Task: estimate the PBEsol result for MnCu2SeO6 in #146 (lattice fixed to that of MnCu2TeO6).
Answer: magnetic moment 0.1 μB per atom

Task: estimate the AM05 result for FeCo3Ni2 in Cmmm.
Answer: magnetic moment 1.5 μB per atom

Task: estimate the LDA+SOC result for Heusler NbCo2Al in #225 (under uniaxial strain of -1.5% in the [001] direction, other dimensions fixed).
Answer: magnetic moment 0.4 μB per atom
When unstrained NbCo2Al (L2_1, Fm-3m) is measured, the saturation moment per atom is 0.338 μB.

Q: What does HSE06 give for Sc2FeZn4Ge2 in #139 (spin-polarized, FM)?
A: The magnetic moment is 0.3 μB per atom.

Task: estimate the r2SCAN result for NiO in Fm-3m (spins ferromagnetic).
Answer: magnetic moment 1.0 μB per atom

Task: estimate the HISS result for MnCuCo4Sn2 in P4/mmm (+1.5% biaxial strain in the (001) plane) (remark: doubtful: it relaxed to a cell whose proportions differ from the given one's by over 8%).
Answer: magnetic moment 1.4 μB per atom

Task: estimate the HISS result for MnCo2Al4 in R-3m.
Answer: magnetic moment 0.5 μB per atom

Task: estimate the r2SCAN result for MnPt7 in I4/mmm (on the lattice of TiPt7).
Answer: magnetic moment 0.7 μB per atom

Q: What does LDA+U give for Cs2KNiF6 in #225?
A: The magnetic moment is 0.1 μB per atom.

Task: estimate the EV93 result for Pt5Ni7 in Pmmm.
Answer: magnetic moment 0.6 μB per atom

Q: What does PBEsol give for MnFe4Co3 in #25 (remark: doubtful)?
A: The magnetic moment is 0.5 μB per atom.

Q: What does mBEEF give for NdNiAl2 in Cmcm?
A: The magnetic moment is 0.9 μB per atom.

Q: What does LDA give for CuMnCl3I in #1?
A: The magnetic moment is 0.7 μB per atom.

Task: estimate the HSE06 result for VC in #187.
Answer: magnetic moment 0.4 μB per atom

Task: estimate the MS1 result for UFe2P2 in #129 (+1.5% equibiaxial strain in (001)).
Answer: magnetic moment 0.0 μB per atom

Task: estimate the LDA result for Ta2MnSe4 in #12 (parallel spin configuration).
Answer: magnetic moment 0.6 μB per atom

Task: estimate the PBEsol result for MnPtPdZn in #216 (under 4 GPa pressure).
Answer: magnetic moment 1.0 μB per atom

Q: What does WC give for CrPt5 in #123?
A: The magnetic moment is 0.1 μB per atom.

Task: estimate the HSE06 result for Fe5Co2Ni5 in C2/m.
Answer: magnetic moment 1.9 μB per atom

Task: estimate the PBEsol result for NiAsO2 in P1 (spins ferromagnetic).
Answer: magnetic moment 0.1 μB per atom

Q: What does r2SCAN give for Hf5Mn4Fe in #123?
A: The magnetic moment is 1.1 μB per atom.

Q: What does r2SCAN give for rutile VO2 in P42/mnm (+3% uniaxial strain along [110])?
A: The magnetic moment is 0.3 μB per atom.

Q: What does SCAN+rVV10 give for Fe2PtNi9 in #123?
A: The magnetic moment is 1.1 μB per atom.

Task: estimate the PBEsol result for Eu2H3Cl in #164.
Answer: magnetic moment 2.3 μB per atom

Q: What does PBEsol+SOC give for MnSiAl2 in #139?
A: The magnetic moment is 0.6 μB per atom.

Task: estimate the vdW-DF-cx result for Zr2CrWTa4C8 in #2 (+3% equibiaxial strain in (001)).
Answer: magnetic moment 0.1 μB per atom

Task: estimate the vdW-DF-C09 result for Mn2CuSnS4 in #121 (lattice fixed to that of Mn2AgSnS4).
Answer: magnetic moment 0.0 μB per atom

Q: What does LDA give for Pd3Fe in P63/mmc?
A: The magnetic moment is 1.0 μB per atom.
Experimentally, Pd3Fe (Cu3Au type, Pm-3m) has a saturation moment per atom of 1 μB (approximate value).

Q: What does LDA give for Cu2VAlO4 in #164?
A: The magnetic moment is 0.2 μB per atom.

Task: estimate the HSE06 result for CsNiO2 in Cmcm (spins ferromagnetic).
Answer: magnetic moment 0.2 μB per atom

Q: What does LDA+U give for Au2Co2TeO6 in C2/m?
A: The magnetic moment is 0.5 μB per atom.

Task: estimate the optPBE-vdW result for MnCoAs3 in #65.
Answer: magnetic moment 0.6 μB per atom